Relaxed structures from a DFT study of S on As's site at the As core of the 90° Shockley partial in AlAs (F-43m)

They can include metastable forms and reference structures, such as a clean host or a free molecule. Learned potentials proposed many of the starting structures, and made any amorphous part.

The defect in the dipole's cell (Al288As287S, charge -2, net moment 1 μB), relaxed in r2SCAN:
576
Lattice="19.6482 -19.728 0.0167 22.0094 19.728 -0.0284 0 0 16.0645" pbc="T T T"
As 10.982 -10.288 0.017
As 17.967 -10.297 0.005
Al 20.292 -9.465 0.004
As 20.342 -7.001 0.006
As 27.229 -6.999 0.002
Al 22.663 -6.164 0.003
Al 29.538 -6.212 0.016
Al 8.619 -6.126 0.014
As 29.603 -3.769 0.023
As 36.322 -3.803 0.039
As 8.53 -3.668 0.016
As 22.793 -3.703 0.004
Al 3.827 -2.86 0.004
Al 18.217 -2.882 0.002
Al 25.115 -2.86 -0.004
As 18.578 -0.437 -0.003
As 25.413 -0.406 -0.005
Al 1.109 0.408 -0.001
Al 7.939 0.407 0.035
As 21.183 2.869 0
As 28.143 2.877 0.017
Al 23.511 3.711 0.003
Al 16.684 3.753 -0.001
As 30.611 6.133 0.034
As 16.753 6.195 0.003
As 23.628 6.171 0
Al 32.963 6.94 0.003
Al 19.049 6.999 -0.002
Al 25.956 6.997 0.007
As 19.071 9.449 -0.002
As 25.998 9.46 -0.003
Al 14.46 10.234 0.012
Al 21.371 10.282 -0.009
Al 28.326 10.285 0.005
As 14.44 12.677 0.043
As 21.335 12.737 -0.017
As 28.305 12.75 -0.011
Al 16.734 13.487 0.001
Al 23.639 13.569 -0.018
Al 18.92 16.832 -0.02
Al 31.896 -2.963 0.13
As 3.452 -0.414 0.067
Al 30.532 3.652 0.081
As 32.237 -0.568 0.344
Al 13.978 0.614 0.255
Al 11.653 0.609 1.363
As 12.268 -3.584 1.859
As 34.752 -0.54 1.893
As 10.962 2.935 1.921
As 16.957 -16.861 2
Al 19.268 -16.03 2.009
As 19.162 -13.569 2.011
As 26.061 -13.519 1.989
Al 14.46 -12.795 2.013
Al 21.473 -12.744 2.011
As 14.471 -10.304 2.009
As 21.448 -10.283 2.011
As 28.34 -10.266 1.995
Al 16.807 -9.467 2.015
Al 30.658 -9.507 2.005
Al 9.829 -9.408 2.029
Al 23.755 -9.448 2.012
As 30.657 -7.076 2.007
As 16.858 -6.994 2.021
As 23.791 -6.992 2.012
As 9.848 -6.912 2.019
Al 19.197 -6.172 2.017
Al 26.102 -6.178 2.008
Al 12.2 -6.071 1.95
As 5.046 -3.664 2.021
As 19.333 -3.708 2.025
As 26.195 -3.72 2.006
Al 21.673 -2.868 2.014
Al 28.502 -2.915 2.008
Al 35.168 -2.935 2.023
Al 14.711 -2.826 1.988
As 28.751 -0.457 1.973
As 21.971 -0.414 2.022
Al 4.654 0.427 2.05
Al 17.546 0.399 2.038
Al 24.301 0.437 2.001
Al 39.366 0.416 1.97
As 4.221 2.872 1.996
As 17.76 2.86 2.008
As 24.654 2.886 2.019
Al 34.178 3.511 1.989
Al 20.062 3.698 2.014
Al 27.014 3.705 2.035
Al 6.483 3.76 1.962
Al 13.229 3.798 1.97
As 34.137 6.035 1.989
As 13.29 6.235 2.001
As 20.175 6.157 2.007
As 27.118 6.172 2.021
Al 8.711 7.022 1.956
Al 15.601 6.989 2.007
Al 22.483 6.998 2.009
Al 29.468 6.973 2.047
As 15.615 9.432 2.014
As 22.525 9.459 2.002
As 29.509 9.459 2.017
Al 17.914 10.248 2.008
Al 24.839 10.296 2.004
As 17.887 12.694 2.008
As 24.819 12.758 1.994
Al 20.174 13.545 1.994
Al 27.139 13.6 1.998
As 20.073 15.997 1.986
Al 22.351 16.846 1.98
As 22.035 19.3 1.983
Al 32.944 -6.256 2.08
Al 7.37 -2.788 2.057
As 15.271 -0.428 2.067
As 31.728 2.753 2.084
As 32.913 -3.822 2.163
As 7.036 -0.338 2.176
Al 31.062 0.343 2.259
As 11.796 -0.39 3.677
Al 35.901 0.392 3.845
Al 11.211 -2.764 3.928
As 20.432 -16.854 4.021
Al 22.733 -16.026 4.026
As 15.677 -13.573 4.019
As 22.624 -13.568 4.021
Al 18 -12.749 4.021
Al 24.922 -12.74 4.014
As 10.992 -10.291 4.026
As 17.981 -10.284 4.02
As 24.886 -10.287 4.016
Al 20.302 -9.46 4.02
Al 27.19 -9.485 4.008
Al 13.317 -9.418 4.01
As 20.349 -6.999 4.021
As 27.194 -7.047 4.015
As 13.344 -6.923 3.992
Al 29.511 -6.322 4.013
Al 22.666 -6.163 4.019
Al 15.704 -6.134 4.028
Al 8.693 -6.008 4.031
As 29.506 -3.907 3.995
As 36.315 -3.77 4.018
As 15.809 -3.666 4.041
As 22.794 -3.704 4.021
As 8.726 -3.491 4.037
Al 3.812 -2.868 4.022
Al 18.193 -2.863 4.033
Al 25.113 -2.873 4.016
As 3.468 -0.416 4.017
As 25.385 -0.417 4.015
As 38.256 -0.425 3.965
Al 1.147 0.422 4.001
Al 14.092 0.388 4.041
Al 27.695 0.415 3.954
As 28.195 2.847 4.038
As 35.466 2.837 3.99
As 14.316 2.863 3.966
As 21.19 2.872 4.026
As 7.557 3.019 3.998
Al 16.615 3.681 4.006
Al 23.514 3.717 4.025
Al 37.79 3.689 3.982
Al 9.858 3.791 3.95
As 16.718 6.139 4.012
As 9.853 6.237 3.96
As 23.637 6.181 4.018
Al 32.988 6.936 4
Al 12.152 7.024 4.006
Al 19.022 6.965 4.013
Al 25.964 7.017 4.021
As 19.06 9.419 4.009
As 12.152 9.46 4.012
As 26.02 9.488 4.012
Al 14.467 10.221 4.024
Al 21.359 10.266 4.009
Al 28.352 10.333 4.013
As 14.458 12.655 4.043
As 21.331 12.723 4.001
As 28.366 12.818 4.002
Al 16.736 13.51 4.013
Al 23.633 13.561 4
As 23.524 16.016 3.991
Al 18.917 16.847 3.984
As 18.561 -0.418 4.098
Al 20.895 0.418 4.061
Al 30.623 3.599 4.098
As 30.64 6.096 4.057
Al 31.735 -3.036 4.175
Al 8.051 0.621 4.27
As 31.229 -0.617 4.647
Al 10.37 0.608 5.382
As 28.953 -0.598 5.795
As 34.915 -0.466 5.87
As 10.973 2.944 5.938
As 16.957 -16.857 6.031
Al 19.272 -16.031 6.036
As 19.163 -13.568 6.033
As 26.057 -13.519 6.04
Al 14.511 -12.737 6.029
Al 21.475 -12.746 6.033
As 14.494 -10.262 6.018
As 21.447 -10.284 6.031
As 28.34 -10.267 6.019
Al 23.754 -9.452 6.024
Al 30.652 -9.488 6.04
Al 9.834 -9.412 6.033
Al 16.829 -9.45 6.029
As 30.652 -7.051 6.045
As 16.877 -6.985 6.024
As 23.788 -6.997 6.029
As 9.849 -6.916 6.034
Al 19.213 -6.166 6.031
Al 26.101 -6.198 6.027
Al 12.198 -6.071 6.022
As 5.023 -3.694 6.023
As 19.354 -3.708 6.03
As 26.187 -3.746 6.027
As 12.258 -3.58 6.023
Al 28.504 -3.014 5.998
Al 21.695 -2.867 6.037
Al 35.166 -2.933 6.002
Al 7.335 -2.805 6.029
Al 24.362 0.439 6.044
Al 39.375 0.42 5.975
As 4.207 2.879 6.029
As 17.731 2.86 6.024
As 24.667 2.891 6.03
Al 13.26 3.732 5.982
Al 20.045 3.691 6.026
Al 27.023 3.709 6.018
Al 34.286 3.679 6.024
Al 6.48 3.759 6.033
As 13.284 6.186 6.002
As 20.164 6.152 6.024
As 27.124 6.176 6.025
As 34.195 6.15 6.014
Al 8.711 7.015 5.981
Al 15.591 6.969 6.019
Al 22.475 6.992 6.022
Al 29.471 6.989 6.035
As 15.613 9.413 6.026
As 22.519 9.452 6.018
As 29.509 9.47 6.02
Al 17.914 10.234 6.014
Al 24.834 10.286 6.017
As 17.895 12.679 6.003
As 24.81 12.745 6.009
Al 20.176 13.548 6.007
Al 27.127 13.581 6.004
As 20.075 16.005 5.99
Al 22.356 16.854 5.999
As 22.068 19.314 5.993
Al 32.962 -6.292 6.066
As 32.942 -3.859 6.106
Al 14.671 -2.802 6.068
As 6.761 -0.406 6.104
As 22.04 -0.419 6.051
Al 4.486 0.417 6.068
Al 17.37 0.412 6.09
As 31.948 2.82 6.112
As 14.986 -0.353 6.194
Al 32.667 0.431 6.316
As 10.229 -0.405 7.68
Al 10.847 -2.786 7.937
Al 36.014 0.407 7.857
As 15.674 -13.572 8.044
As 22.625 -13.561 8.045
Al 17.998 -12.746 8.046
Al 24.915 -12.695 8.035
As 10.992 -10.273 8.049
As 17.981 -10.278 8.042
As 24.899 -10.245 8.036
Al 20.305 -9.454 8.042
Al 13.329 -9.442 8.033
Al 27.211 -9.442 8.027
As 13.375 -6.964 8.01
As 20.356 -6.989 8.044
As 27.241 -6.989 8.037
Al 15.726 -6.157 8.036
Al 22.679 -6.155 8.043
Al 8.62 -6.126 8.046
As 36.326 -3.815 7.977
As 8.53 -3.668 8.05
As 15.862 -3.699 8.033
As 22.826 -3.692 8.045
As 29.622 -3.736 8.047
Al 3.83 -2.859 8.043
Al 18.225 -2.876 8.043
Al 25.16 -2.855 8.042
As 18.588 -0.432 8.039
As 25.6 -0.409 7.981
As 38.311 -0.44 7.989
Al 20.911 0.418 8.039
Al 28.001 0.423 7.963
As 35.462 2.831 8.042
As 7.623 2.884 8.013
As 21.185 2.873 8.034
As 28.235 2.873 7.997
As 14.395 3.015 8.017
Al 23.513 3.714 8.031
Al 37.791 3.687 8.03
Al 9.877 3.775 7.954
Al 16.679 3.758 8.033
As 30.642 6.133 8.034
As 9.848 6.22 7.986
As 16.748 6.199 8.034
As 23.628 6.174 8.031
Al 12.154 6.997 8.012
Al 19.045 7.002 8.031
Al 25.957 6.997 8.03
Al 32.988 6.96 8.025
As 12.151 9.438 8.025
As 19.069 9.45 8.03
As 25.999 9.46 8.026
Al 14.465 10.206 8.036
Al 21.369 10.283 8.025
Al 28.326 10.29 8.028
As 21.336 12.738 8.019
As 28.305 12.754 8.018
Al 16.743 13.473 8.005
Al 23.64 13.571 8.018
As 23.535 16.026 8.01
Al 18.921 16.827 7.998
As 20.42 -16.857 8.055
Al 22.718 -16.025 8.052
Al 29.554 -6.198 8.051
As 3.462 -0.412 8.114
Al 1.123 0.415 8.07
Al 7.938 0.407 8.071
Al 30.63 3.65 8.06
As 14.454 12.641 8.053
Al 31.954 -3.036 8.166
Al 13.973 0.615 8.29
As 32.532 -0.641 8.55
Al 11.65 0.609 9.397
As 34.789 -0.658 9.68
As 12.267 -3.582 9.892
As 26.063 -13.514 10.026
As 14.475 -10.303 10.049
As 21.454 -10.281 10.048
As 28.338 -10.257 10.034
Al 30.649 -9.49 10.048
Al 23.763 -9.438 10.049
As 23.814 -6.98 10.049
Al 26.128 -6.153 10.048
Al 12.2 -6.069 9.986
Al 35.2 -3.078 9.996
Al 21.698 -2.86 10.05
Al 14.71 -2.824 10.022
As 22.055 -0.41 10.038
As 28.929 -0.427 10.047
Al 24.423 0.424 10.007
As 4.225 2.873 10.036
As 10.961 2.935 9.955
As 17.759 2.866 10.04
As 24.68 2.881 10.025
Al 20.061 3.704 10.044
Al 27.04 3.69 10.023
Al 6.485 3.764 9.998
Al 13.227 3.798 10.004
As 34.136 6.064 10.031
As 13.29 6.234 10.036
As 20.173 6.163 10.04
As 27.129 6.162 10.029
Al 8.71 7.028 9.993
Al 15.601 6.988 10.043
Al 22.483 7.001 10.04
Al 29.473 6.982 10.045
As 22.523 9.461 10.035
As 29.51 9.465 10.034
Al 17.911 10.25 10.038
Al 24.84 10.294 10.034
As 17.881 12.698 10.032
As 24.818 12.756 10.029
Al 20.167 13.55 10.026
Al 27.138 13.598 10.031
As 20.059 15.998 10.015
Al 22.338 16.849 10.014
As 21.995 19.297 10.022
As 16.942 -16.896 10.061
Al 19.25 -16.041 10.065
As 19.155 -13.578 10.055
Al 14.463 -12.795 10.057
Al 21.468 -12.744 10.052
Al 16.81 -9.466 10.053
Al 9.831 -9.406 10.061
As 30.647 -7.053 10.059
As 16.865 -6.992 10.057
As 9.849 -6.911 10.052
Al 32.964 -6.343 10.101
Al 19.205 -6.168 10.053
As 5.046 -3.667 10.059
As 19.352 -3.703 10.059
As 26.257 -3.693 10.053
Al 28.578 -2.88 10.071
Al 7.369 -2.79 10.092
As 15.269 -0.426 10.099
Al 4.658 0.427 10.095
Al 17.543 0.404 10.07
Al 39.287 0.36 10.089
As 31.712 2.828 10.109
Al 34.14 3.556 10.052
As 15.614 9.429 10.051
As 32.959 -3.933 10.164
As 7.039 -0.34 10.214
Al 31.236 0.405 10.313
As 11.795 -0.391 11.71
Al 24.929 -12.72 12.049
Al 13.314 -9.423 12.047
Al 27.214 -9.434 12.046
As 13.343 -6.927 12.026
As 36.328 -3.784 12.047
Al 11.209 -2.764 11.961
As 25.482 -0.405 12.048
As 37.975 -0.445 11.956
Al 34.787 0.243 12.037
Al 1.12 0.405 12.038
As 14.318 2.863 11.998
As 21.199 2.872 12.045
As 7.561 3.019 12.031
Al 37.689 3.545 12.033
Al 16.616 3.685 12.04
Al 23.528 3.711 12.039
Al 9.861 3.792 11.984
As 16.719 6.144 12.049
As 9.854 6.238 11.992
As 23.643 6.175 12.041
Al 32.972 6.941 12.045
Al 12.152 7.026 12.038
Al 19.022 6.972 12.047
Al 25.973 7.006 12.039
As 19.055 9.427 12.045
As 12.151 9.462 12.044
As 26.022 9.479 12.037
Al 21.357 10.27 12.042
Al 28.353 10.326 12.042
As 21.323 12.726 12.035
As 28.366 12.812 12.033
Al 16.732 13.499 12.045
Al 23.626 13.56 12.033
As 23.512 16.013 12.023
Al 18.915 16.91 12.007
As 20.437 -16.862 12.058
Al 22.734 -16.022 12.061
As 15.614 -13.679 12.058
As 22.63 -13.56 12.056
Al 17.948 -12.803 12.058
As 10.988 -10.289 12.063
As 17.961 -10.324 12.054
As 24.908 -10.26 12.052
Al 20.287 -9.478 12.054
As 20.352 -7.01 12.054
As 27.249 -6.979 12.056
Al 22.672 -6.16 12.054
Al 29.562 -6.18 12.068
Al 15.702 -6.137 12.061
Al 8.692 -6.011 12.064
As 15.81 -3.667 12.07
As 22.822 -3.699 12.053
As 29.655 -3.722 12.08
As 8.725 -3.493 12.07
Al 3.802 -2.871 12.055
Al 18.194 -2.861 12.058
Al 25.15 -2.856 12.059
As 3.452 -0.42 12.051
As 18.575 -0.417 12.114
Al 14.09 0.389 12.073
Al 20.916 0.416 12.061
Al 27.823 0.433 12.064
As 35.279 2.689 12.069
As 28.163 2.882 12.06
Al 30.544 3.676 12.118
As 30.616 6.149 12.072
Al 14.47 10.211 12.068
As 14.459 12.639 12.096
Al 31.964 -2.913 12.151
As 32.345 -0.47 12.27
Al 8.054 0.621 12.305
Al 10.372 0.609 13.416
Al 39.247 0.338 13.906
As 14.47 -10.312 14.047
As 28.347 -10.255 14.049
Al 24.342 0.436 14.042
As 10.977 2.944 13.97
Al 13.264 3.732 14.014
As 13.288 6.185 14.032
Al 8.715 7.025 14.01
Al 22.482 6.987 14.049
As 22.521 9.449 14.047
Al 24.837 10.28 14.046
As 24.809 12.74 14.038
Al 20.165 13.556 14.04
Al 27.127 13.574 14.036
As 20.052 16.008 14.019
Al 22.334 16.855 14.028
As 21.998 19.305 14.009
As 16.931 -16.915 14.052
Al 19.242 -16.055 14.055
As 19.146 -13.589 14.062
As 26.063 -13.513 14.069
Al 14.453 -12.804 14.059
Al 21.461 -12.752 14.061
As 21.447 -10.287 14.062
Al 16.805 -9.479 14.057
Al 30.656 -9.468 14.065
Al 9.829 -9.412 14.07
Al 23.757 -9.441 14.054
As 16.866 -7.008 14.053
As 23.806 -6.981 14.061
As 30.664 -7.027 14.075
As 9.847 -6.916 14.068
Al 32.968 -6.251 14.109
Al 19.202 -6.179 14.057
Al 26.12 -6.152 14.061
Al 12.196 -6.072 14.053
As 5.021 -3.699 14.052
As 19.345 -3.718 14.054
As 26.247 -3.693 14.067
As 12.257 -3.581 14.054
Al 35.238 -2.995 14.088
Al 21.685 -2.873 14.054
Al 28.566 -2.865 14.082
Al 7.332 -2.807 14.06
Al 14.67 -2.802 14.097
S 35.146 -0.706 14.129
As 6.76 -0.408 14.133
As 22.025 -0.424 14.058
As 28.925 -0.419 14.079
Al 4.486 0.415 14.092
Al 17.376 0.411 14.108
As 31.693 2.814 14.144
As 4.215 2.878 14.057
As 17.738 2.859 14.052
As 24.655 2.889 14.057
Al 34.106 3.563 14.072
Al 20.053 3.688 14.05
Al 27.002 3.72 14.066
Al 6.485 3.764 14.063
As 34.124 6.067 14.058
As 20.169 6.151 14.052
As 27.115 6.183 14.059
Al 15.592 6.974 14.059
Al 29.459 6.994 14.08
As 15.612 9.418 14.074
As 29.504 9.473 14.058
Al 17.91 10.244 14.054
As 17.882 12.691 14.052
As 32.971 -3.818 14.166
As 14.99 -0.353 14.221
Al 31.311 0.358 14.304
As 10.23 -0.405 15.712
As 13.37 -6.975 16.038
Al 10.847 -2.787 15.968
As 38.297 -0.442 16.027
Al 35.947 0.288 16.039
Al 27.742 0.433 16.026
As 35.418 2.738 16.019
As 7.626 2.884 16.042
As 14.399 3.014 16.049
Al 37.743 3.644 16.024
Al 9.879 3.776 15.984
As 9.851 6.221 16.013
Al 12.158 6.997 16.039
As 12.156 9.438 16.044
As 23.531 16.025 16.034
As 20.42 -16.863 16.066
Al 22.717 -16.028 16.073
As 15.65 -13.608 16.067
As 22.623 -13.565 16.069
Al 17.977 -12.767 16.07
Al 24.912 -12.698 16.062
As 24.894 -10.249 16.064
Al 13.318 -9.455 16.059
Al 27.205 -9.448 16.056
Al 15.72 -6.165 16.063
As 15.857 -3.705 16.061
Al 20.895 0.416 16.054
